Computed values

compound	symmetry	functional	bulk modulus [GPa]
S8 Sb5	No. 216	r²SCAN+rVV10	36